Within PBE, ordered FeSn0.25Si0.75 (R3) is found to have a density of states within about 0.2 eV of the Fermi energy of 0.837 states/eV per atom, a near-EF spin polarization of -74.32 % and a largest atomic spin magnetic moment of 1.512 μB.

CdSrSi3 (I4mm) was studied in PBE+D3, where its density of states within about 0.2 eV of the Fermi energy equals 0.302 states/eV per atom.

ordered NiGe0.5Si0.5 (Pmn2_1) (under uniaxial strain of -2% in the [100] direction) was studied in r²SCAN, where its density of states within about 0.2 eV of the Fermi energy equals 0.272 states/eV per atom.

AgNS2 (Imm2) was studied in PBE+D3(BJ), where its density of states within about 0.2 eV of the Fermi energy equals 0.429 states/eV per atom and its average vF equals 4.846 10⁵ m/s.

Within PBE, SnCuLu (P6_3mc) (+1.6% (10-10) biaxial strain) is found to have a density of states within about 0.2 eV of the Fermi energy of 0.152 states/eV per atom.

GaGdGe (P-6m2) was studied in PBE (remark: doubtful), where its density of states within about 0.2 eV of the Fermi energy equals 0.466 states/eV per atom and its near-EF spin polarization equals -46.21 %.

rock-salt YS (Fm-3m) was studied in PBE, where its density of states within about 0.2 eV of the Fermi energy equals 0.466 states/eV per atom and its average vF equals 8.559 10⁵ m/s.

CoFe3B4 (Pm) (under uniaxial strain of -2.4% in the [010] direction) was studied in PBEsol, where its density of states within about 0.2 eV of the Fermi energy equals 0.669 states/eV per atom, its near-EF spin polarization equals -72.00 %, its largest atomic spin magnetic moment equals 1.235 μB, its E_strain equals 3.845 meV/atom and its uniaxial tensile stress (negative in compression) equals -7.029 GPa.

Mo2W (P-3m1) (-1% (0001) biaxial strain) was studied in LDA, where its density of states within about 0.2 eV of the Fermi energy equals 0.565 states/eV per atom, its average vF equals 7.723 10⁵ m/s and its average in-plane normal stress (+ tensile, − compressive) equals -4.712 GPa.

Within PBE, TaScN2 (P6_3/mmc) (strained +3% in shear between [0001] and [1-100]) is found to have a density of states within about 0.2 eV of the Fermi energy of 0.018 states/eV per atom.

A two-dimensional crystal of WS2 (uniaxial strain of +1.5% parallel to the shortest primitive vector) was studied in PBE, where its density of states within about 0.2 eV of the Fermi energy equals 0.299 states/eV per atom, its E_strain equals 1.930 meV/atom and its uniaxial stress as force per unit width (positive for tension) equals 1.460 N/m.

CdGeS3 (R3m) was studied in PBE+D3(BJ), where its density of states within about 0.2 eV of the Fermi energy equals 0.422 states/eV per atom.

fluorite-type PtGa2 (Fm-3m) (on the lattice of PtAl2) was studied in r²SCAN+SOC, where its density of states within about 0.2 eV of the Fermi energy equals 0.348 states/eV per atom and its average vF equals 10.99 10⁵ m/s.

Pd3Co5 (Pm) (+1% (100) biaxial strain) was studied in PBEsol, where its density of states within about 0.2 eV of the Fermi energy equals 0.906 states/eV per atom, its near-EF spin polarization equals -63.76 %, its largest atomic spin magnetic moment equals 1.831 μB, its E_strain equals 2.818 meV/atom and its average in-plane normal stress (+ tensile, − compressive) equals 3.612 GPa.

GaTlCo4Re2 (R-3m) was studied in WC (remark: not the ground state), where its density of states within about 0.2 eV of the Fermi energy equals 1.018 states/eV per atom, its near-EF spin polarization equals 3.97 % and its largest atomic spin magnetic moment equals 1.101 μB.

Within LDA, ordered Ba0.5Sr0.5Cd2Sb2 (P2/m) (using the BaCaCd4Sb4 cell parameters) is found to have a density of states within about 0.2 eV of the Fermi energy of 0.043 states/eV per atom.

Within rSCAN, Rb2Sn2H5Br (P4/mmm) (remark: doubtful) is found to have a density of states within about 0.2 eV of the Fermi energy of 0.056 states/eV per atom.

Within LDA, D019 SnFe3 (spin-paired calculation) is found to have a density of states within about 0.2 eV of the Fermi energy of 3.074 states/eV per atom.

Within WC, Ni2CoSi6 (Immm) (at 2.5 gigapascals) is found to have a density of states within about 0.2 eV of the Fermi energy of 0.136 states/eV per atom.

Within PBE, γ-CuTi (P4/nmm) (at 12 gigapascals) is found to have a density of states within about 0.2 eV of the Fermi energy of 0.558 states/eV per atom and an average vF of 4.036 10⁵ m/s.

NiPtPdFe (Pmmm) was studied in PBE, where its density of states within about 0.2 eV of the Fermi energy equals 0.876 states/eV per atom, its average vF equals 3.114 10⁵ m/s, its near-EF spin polarization equals -55.75 % and its largest atomic spin magnetic moment equals 3.134 μB.

Within rSCAN, PtSeS (P3m1) (+3% (0001) biaxial strain) is found to have a density of states within about 0.2 eV of the Fermi energy of 0.138 states/eV per atom.

Within PBE, CoCrSi2 (P21) is found to have a density of states within about 0.2 eV of the Fermi energy of 0.734 states/eV per atom, a near-EF spin polarization of -16.42 % and a largest atomic spin magnetic moment of 0.443 μB.

CuLi2TlS2 (P-6m2) was studied in PBE, where its density of states within about 0.2 eV of the Fermi energy equals 0.156 states/eV per atom.

Si4GeC3 (P-43m) (under uniaxial strain of +2% in the [111] direction, other dimensions fixed) was studied in PW91 (remark: doubtful), where its density of states within about 0.2 eV of the Fermi energy equals 0.100 states/eV per atom.

Within LDA, IrRu5 (P-6m2) (under uniaxial strain of +0.8% in the [1-100] direction) (remark: doubtful: the k-mesh, or the interpolation on it, may be too coarse) is found to have a density of states within about 0.2 eV of the Fermi energy of 0.804 states/eV per atom.

ZrWS2Te2 (P-6m2) was studied in rVV10, where its density of states within about 0.2 eV of the Fermi energy equals 0.596 states/eV per atom.

PtVSi (F-43m) (using the VNiSi cell parameters) was studied in AM05, where its density of states within about 0.2 eV of the Fermi energy equals 0.718 states/eV per atom, its average vF equals 2.180 10⁵ m/s, its near-EF spin polarization equals 60.82 % and its largest atomic spin magnetic moment equals 0.855 μB.

ordered W0.5Mo0.5N (P-6m2) was studied in BLYP, where its density of states within about 0.2 eV of the Fermi energy equals 0.616 states/eV per atom and its average vF equals 5.615 10⁵ m/s.

MoTiS2Se2 (P-6m2) was studied in LDA, where its density of states within about 0.2 eV of the Fermi energy equals 0.390 states/eV per atom.

Within PBE+D3(BJ), CuSnO2 (P4mm) is found to have a density of states within about 0.2 eV of the Fermi energy of 0.380 states/eV per atom and an average vF of 3.596 10⁵ m/s.

RhSe2 (P-3m1) was studied in optB86b-vdW, where its density of states within about 0.2 eV of the Fermi energy equals 0.602 states/eV per atom and its average vF equals 5.335 10⁵ m/s.